Relaxed structures from a DFT study of interstitial O near the interface of amorphous HfO2 on amorphous In2O3

They can include metastable forms and reference structures, such as a clean host or a free molecule. Learned potentials proposed many of the starting structures, and made any amorphous part.

A periodic cell (Hf80In104O317, charge -2), relaxed in HSE06:
501
Lattice="11 11 0 -11 11 0 0 0 26.2338" pbc="T T T"
O -3.137 3.615 0.005
O -0.147 9.527 0.02
O -0.138 20.535 0.049
O -3.253 14.722 0.052
O -1.476 7.212 0.331
Hf -3.282 8.142 0.278
Hf 7.72 8.142 0.301
O -5.261 9.481 0.332
O -1.485 18.195 0.326
O 0.037 4.579 0.396
Hf -5.407 5.514 0.393
O 4.018 6.396 0.409
O 5.745 9.425 0.359
O -0.047 15.541 0.436
Hf -5.265 16.399 0.412
In 1.87 5.685 0.459
O 3.88 17.443 0.543
In -1.226 11.252 0.619
In 9.827 11.275 0.637
O -9.974 11.903 0.571
O 1.018 11.87 0.574
In 1.773 16.67 0.555
O -3.306 11.922 0.728
O 7.73 11.862 0.755
O 2.74 3.715 0.966
O 2.696 14.679 1.01
O -8.314 9.748 1.089
O 2.696 9.734 1.065
In -6.863 8.326 1.342
In 4.089 8.253 1.297
In 0.775 2.947 1.44
In 5.717 11.33 1.439
In -5.295 11.366 1.423
In 0.742 13.902 1.437
O 6.681 6.975 1.626
O -7.237 12.318 1.607
O 3.769 12.287 1.634
O -4.426 7.099 1.652
O -2.362 9.403 1.691
O 8.634 9.365 1.711
O -1.088 1.997 1.918
In -0.208 8.313 1.894
O -1.111 12.953 1.923
In -0.252 19.343 1.907
O 1.634 7.229 1.986
In -3.067 13.842 2.079
In 7.942 13.864 2.071
O 1.523 18.234 2.057
O -5.442 15.587 2.205
O 5.581 15.614 2.16
In -8.903 11.194 2.45
In 2.099 11.166 2.454
O 6.113 13.027 2.633
O -4.896 13.017 2.666
In -6.824 14.069 2.74
In 4.196 14.087 2.713
O 1.029 4.772 2.925
O 1.007 15.757 2.909
O -2.694 4.707 3.049
O 0.269 10.107 3.095
O -2.722 15.658 3.135
O 0.222 21.177 3.101
O 1.375 1.988 3.297
O -6.805 7.619 3.324
O 4.248 7.583 3.296
O -5.337 10.23 3.276
O 5.693 10.232 3.301
O 1.349 12.954 3.306
In -3.498 9.241 3.371
In 7.532 9.239 3.409
In -4.397 5.92 3.456
In -4.424 16.923 3.489
In -0.826 16.336 3.644
In -0.817 5.324 3.656
O -0.893 7.42 3.717
O -0.955 18.437 3.728
In 2.384 6.442 3.76
In 2.368 17.463 3.781
In -0.706 1.439 3.937
In -0.708 12.442 3.953
O -2.736 12.976 4.111
O 8.263 13.012 4.102
O 3.481 4.546 4.198
O 3.48 15.549 4.173
O -3.749 7.582 4.459
O 7.214 7.591 4.494
O -8.298 10.588 4.487
O 2.726 10.561 4.483
In -4.645 11.967 4.582
In 6.365 11.985 4.571
O 4.356 13.066 4.637
In 1.567 3.635 4.697
O -6.65 13.063 4.661
In 1.576 14.626 4.672
O -0.565 3.414 4.761
In -6.76 9.088 4.823
In 4.281 9.066 4.811
O -0.562 14.419 4.772
O -3.074 10.439 4.981
O 7.965 10.476 4.974
In 0.865 9.598 5.082
In 0.845 20.624 5.072
O 2.295 8.018 5.26
O 2.257 19.046 5.286
O -4.578 5.051 5.407
O -4.577 16.053 5.44
In -2.657 3.581 5.542
In -2.677 14.592 5.497
O 1.244 5.595 5.597
In -1.997 7.515 5.63
O 1.255 16.593 5.577
O -0.258 0.476 5.698
O -1.733 5.489 5.715
O -0.27 11.447 5.692
O -1.734 16.488 5.705
In -1.995 18.512 5.65
In -6.192 14.769 5.825
In 4.807 14.769 5.806
O -5.867 10.761 6.126
O 5.159 10.769 6.122
In -7.766 11.912 6.113
In 3.24 11.903 6.092
O -4.304 13.442 6.182
O 6.699 13.443 6.186
O 1.84 2.56 6.439
O 1.829 13.555 6.429
O -0.596 8.865 6.457
O -0.587 19.88 6.465
O -6.311 7.982 6.576
O 4.72 7.98 6.589
In -1.962 10.52 6.688
In 9.055 10.534 6.692
In 2.611 6.702 6.977
In 2.595 17.705 6.983
In -0.234 4.95 7.11
In -4.982 6.375 7.127
In -0.236 15.906 7.066
O 4.195 5.259 7.227
In 6.055 6.369 7.167
O -3.368 7.868 7.178
O 7.67 7.876 7.202
O 4.178 16.255 7.204
O -1.354 3.094 7.42
O 4.24 13.379 7.422
O -1.351 14.066 7.425
O -9.054 10.902 7.527
O 1.943 10.898 7.493
In 0.369 12.538 7.541
O -6.753 13.385 7.452
In 0.376 1.567 7.551
In 5.815 9.343 7.84
In -5.216 9.36 7.827
In 6.023 12.346 7.78
In -4.954 12.374 7.801
O 7.461 10.775 8.05
O -3.55 10.777 8.053
O 1.594 5.005 8.17
O 1.579 15.981 8.151
O -0.899 6.453 8.405
O -0.815 11.034 8.409
O 10.196 11.066 8.405
O -0.897 17.393 8.386
O 1.676 7.636 8.539
In 2.951 14.553 8.529
In 2.988 3.6 8.561
O -3.752 5.15 8.555
In 0.356 9.186 8.624
O -3.698 16.155 8.594
O 1.669 18.618 8.561
In 0.404 20.224 8.598
O 4.761 10.938 8.895
O -6.216 10.968 8.917
In -2.753 7.124 9.077
O -5.088 7.683 9.065
O 6.002 7.655 9.078
In -2.685 18.145 9.12
In -2.278 3.425 9.348
O 1.575 2.122 9.358
O 1.56 13.081 9.358
In -2.27 14.428 9.356
In -8.254 11.301 9.51
In 2.728 11.261 9.492
O -4.33 13.411 9.518
O 6.637 13.359 9.504
O -1.454 8.829 9.748
O -1.384 19.857 9.747
In 0.741 6.038 9.795
In 0.711 16.979 9.775
O -0.486 4.257 9.901
O -0.477 15.2 9.939
In 8.678 10.76 10.043
In -2.306 10.75 10.072
In 6.028 15.428 10.111
O 4.095 4.144 10.183
O 4.046 15.077 10.166
In -4.918 15.491 10.169
O -9.474 9.883 10.295
O 1.484 9.881 10.298
O -1.689 1.737 10.61
O -1.694 12.714 10.645
O 6.711 10.015 10.745
In 5.672 11.812 10.734
In -5.314 11.879 10.74
O -4.254 10.076 10.81
In 0.449 2.894 11.12
O -3.212 7.215 11.12
O 3.611 7.407 11.134
In -5.352 7.873 11.123
In 5.708 7.989 11.112
O -3.188 4.186 11.222
O -7.28 12.001 11.236
In 0.45 13.827 11.153
O -3.006 18.261 11.199
O 3.558 18.313 11.213
O 3.707 11.912 11.254
O -3.143 15.257 11.305
O 1.645 4.833 11.491
O 0.446 7.218 11.509
O 1.631 15.724 11.538
O 0.423 18.076 11.506
O -5.32 5.764 11.716
O 5.746 5.892 11.7
In -1.433 8.097 11.823
In 2.098 8.602 11.842
In 2.023 19.544 11.805
In 3.658 5.393 11.926
In 3.611 16.291 11.948
In -1.264 19.285 11.886
O 8.937 10.233 12.191
O -2.017 10.039 12.285
In -2.647 13.591 12.434
In 8.335 13.568 12.395
O -4.296 12.284 12.474
O 6.685 12.263 12.462
O 1.175 1.788 12.767
O -0.761 3.638 12.809
In -3.464 5.703 12.797
O 1.181 12.726 12.806
In -3.385 16.886 12.796
In -7.772 13.035 12.944
O -0.763 14.616 12.856
In 0.176 5.521 13.008
In 3.24 12.926 12.978
In 0.194 16.457 13.036
O 0.439 20.297 13.035
O -5.188 8.643 13.091
O 6.027 8.627 13.099
In -3.988 10.307 13.068
O -6.547 14.621 13.08
O 4.382 14.58 13.137
O -1.638 6.555 13.219
O 0.792 9.451 13.249
In 7.083 10.358 13.214
O -1.553 17.855 13.508
O 3.379 8.768 13.587
O -7.848 8.868 13.562
In 10.211 10.761 13.768
In -0.766 10.576 13.869
O 3.915 5.979 14.032
O -1.67 12.446 13.959
O 9.261 12.604 14.019
O 7.206 14.68 14.121
O 3.83 16.954 14.115
O -3.735 14.57 14.175
O 1.446 4.175 14.261
O 1.391 15.063 14.37
O -4.655 6.186 14.54
O -7.327 11.797 14.508
O -4.568 17.166 14.533
Hf 0.184 2.664 14.561
Hf -6.427 7.897 14.642
Hf 4.846 7.851 14.644
O 3.711 11.74 14.572
Hf 0.209 13.498 14.598
In 2.263 10.122 14.684
In -8.881 10.256 14.655
O 0.678 6.558 14.811
Hf -5.627 15.29 14.78
Hf 5.288 15.304 14.805
O 0.717 17.488 14.787
O 9.066 9.393 14.877
O -1.837 9.096 15.013
O 0.552 0.583 15.129
O -3.978 11.169 15.069
O 6.934 11.326 15.155
O 0.612 11.391 15.277
Hf -0.795 18.736 15.409
Hf 2.417 5.587 15.455
Hf -3.047 13.098 15.516
Hf 2.335 16.504 15.543
Hf 7.941 13.277 15.583
O -1.324 14.365 15.622
O -1.313 3.629 15.657
O 6.479 8.45 15.81
O -4.887 8.463 15.846
O 0.917 19.86 15.786
O 3.562 3.925 15.903
Hf -0.463 7.81 15.9
O 3.532 14.829 15.93
O -2.09 6.354 16.02
O 1.366 8.672 16.071
O -7.305 9.733 16.109
O 4.013 9.675 16.095
O -5.131 13.465 16.114
O -1.887 17.004 16.064
Hf -6.163 11.521 16.183
Hf 4.992 11.532 16.21
O 5.892 13.597 16.197
O 3.64 7.092 16.262
O 3.284 18.205 16.27
O 0.962 2.505 16.533
Hf -3.982 6.843 16.479
Hf -2.869 10.072 16.573
O -1.791 11.758 16.557
O 9.066 11.95 16.596
O 0.922 13.352 16.631
Hf -3.8 17.813 16.647
Hf 8.154 10.101 16.698
O -5.155 16.176 16.671
O 5.632 16.312 16.722
O -2.17 19.106 17.131
Hf -1.656 4.784 17.253
O 1.653 5.131 17.275
O -0.753 9.571 17.262
Hf -1.631 15.444 17.268
Hf 2.247 19.64 17.285
Hf 0.087 0.803 17.446
O -3.009 3.289 17.448
Hf 2.859 8.587 17.392
O -2.988 13.949 17.429
O 1.726 16.031 17.404
O 6.237 10.584 17.531
O -4.749 10.697 17.457
Hf 0.206 11.569 17.47
O -0.811 21.005 17.459
Hf 2.537 3.225 17.606
O 3.662 12.144 17.585
O -7.343 12.183 17.585
Hf 2.56 14.086 17.621
O -3.071 8.336 17.709
O -0.344 6.945 17.847
O -9.389 10.524 17.909
Hf -4.727 14.783 17.948
Hf 6.205 14.984 18.028
O 0.628 18.461 18.058
O 1.717 10.231 18.179
O -3.434 5.644 18.294
O -3.244 16.361 18.277
O 6.492 7.622 18.444
O -6.601 14.375 18.515
O 4.382 14.376 18.593
O -0.459 4.322 18.749
O -0.379 15.383 18.785
O 2.471 7.183 18.926
O 8.211 10.06 18.95
O -2.613 10.363 18.891
Hf -0.979 19.608 18.936
O 1.512 1.803 18.975
Hf -1.179 8.605 19.008
O 1.539 12.633 18.975
O -0.951 1.504 19.096
O 4.009 9.188 19.078
O -0.873 12.48 19.065
Hf 0.964 5.857 19.159
O -7.86 9.065 19.169
Hf -4.51 9.691 19.156
O -5.232 7.842 19.318
Hf 1.153 16.817 19.313
Hf 6.242 9.555 19.356
Hf -8.086 11.227 19.368
Hf 3.037 11.255 19.43
O 2.165 4.152 19.546
O 2.097 14.881 19.638
O 3.081 17.249 19.626
O -6.061 10.776 19.894
O 5.074 11.159 19.931
O -2.153 18.31 19.942
O -4.649 15.133 20.007
Hf -4.029 17.354 20.035
Hf 0.196 2.945 20.138
O 4.702 5.847 20.086
O -2.236 7.346 20.079
Hf 0.241 13.907 20.121
O 6.046 15.492 20.117
Hf -4.003 6.405 20.271
O 0.236 7.546 20.425
Hf 3.855 7.586 20.39
O -0.575 9.996 20.371
Hf 8.881 11.522 20.441
Hf -6.804 14.847 20.44
O -0.569 20.988 20.376
Hf -7.082 7.719 20.48
Hf -2.069 11.591 20.467
Hf 4.021 14.709 20.541
O 0.34 18.533 20.546
O -3.793 12.729 20.669
O 7.233 12.876 20.692
O 5.764 8.04 20.792
O -7.323 12.752 20.823
O 3.528 12.801 20.947
O 0.202 4.972 21.125
O -3.895 10.191 21.119
O 7.123 10.322 21.189
O 1.973 10.694 21.224
O -9.088 10.785 21.218
O 0.258 15.957 21.151
O -2.579 16.182 21.201
O -2.62 5.16 21.292
O -1.447 13.503 21.349
O -1.398 2.468 21.371
O -5.616 6.777 21.524
Hf -5.442 11.849 21.534
Hf 0.769 9.126 21.714
Hf 5.679 11.878 21.667
Hf -3.533 14.525 21.745
Hf -1.224 17.598 21.799
Hf 0.797 20.152 21.766
O 3.109 4.699 21.936
Hf -1.212 6.577 21.861
O 2.606 8.021 21.882
Hf 7.419 14.543 21.898
O 1.102 2.541 21.982
O 1.036 13.49 22.022
O 3.147 15.745 22.015
O 2.691 19.114 22.023
O -3.257 7.562 22.199
O -5.618 13.896 22.198
O 5.357 13.912 22.209
O -3.187 18.576 22.206
O 9.267 11.161 22.421
O -1.755 11.17 22.45
O -1.053 8.55 22.67
O -4.709 16.074 22.733
O -1.029 19.566 22.682
O -6.749 10.96 22.761
O 4.262 10.97 22.779
Hf -8.503 12.148 22.775
Hf 2.478 12.107 22.81
Hf 1.282 4.518 22.927
Hf -3.027 9.584 22.939
Hf 8.029 9.584 22.941
Hf 1.254 15.515 22.975
O 0.663 6.552 23.06
O 0.661 17.537 23.117
O -4.614 4.876 23.199
Hf -0.766 1.809 23.278
Hf -0.78 12.818 23.293
Hf -4.683 6.887 23.44
Hf 4.398 4.482 23.518
O 4.448 6.608 23.508
Hf 6.432 6.944 23.47
O -2.792 2.854 23.576
O -4.231 11.369 23.62
O 6.773 11.39 23.629
O -2.873 13.956 23.578
O -4.912 8.911 23.701
O 6.127 8.931 23.708
Hf 4.374 15.423 23.656
O 1.113 9.075 23.798
O -10.17 11.627 23.784
O 0.795 11.623 23.827
O 3.013 13.821 23.85
O -7.983 13.877 23.82
Hf 2.545 7.382 23.907
O 1.091 20.064 23.86
O -0.215 3.671 23.989
O -1.671 6.252 23.977
O -0.254 14.673 24.007
O -1.708 17.247 23.964
O 4.421 17.479 23.971
Hf 2.522 18.342 24.005
O 2.512 5.314 24.426
O 2.414 16.234 24.514
Hf -6.029 10.364 24.586
Hf 4.984 10.355 24.592
Hf -0.57 7.897 24.704
Hf -0.577 18.872 24.709
O 3.459 8.947 24.898
O -7.56 8.971 24.93
O -2.452 9.026 24.85
O 8.548 9.004 24.857
O -7.875 11.512 24.874
O 3.124 11.482 24.892
O 9.371 12.167 25.039
O -1.661 12.242 25.054
Hf -3.615 12.819 25.086
Hf 7.437 12.783 25.145
In -1.557 4.675 25.327
In -1.606 15.685 25.327
O -4.162 6.61 25.421
O -5.937 14.974 25.376
O -4.15 17.58 25.376
Hf -9.277 10.206 25.515
Hf 1.715 10.183 25.514
O 4.981 14.927 25.54
O 1.231 7.338 25.552
O -5.549 12.188 25.641
O 1.202 18.316 25.607
O 5.473 12.146 25.668
In -7.416 13.324 25.851
In 3.559 13.272 25.91
